Simulation summary

## diamond cubic Si (space group Fd-3m, cubic), point defect Ru_i, charge +1, spin 1/2, about D2d symmetry, nucleus: Si with 4 Si at 2.35 to 2.37 Å, 4.51 Å from the atom with the most spin, mean of 8 alike
PBEsol on HSE06 geometries results
remark: the isotropic part lacks core polarization
²⁹Si isotropic hyperfine coupling constant: -4.61 MHz
silicon-29 dipolar hyperfine coupling constant (A∥ − A_iso)/2: -0.49 MHz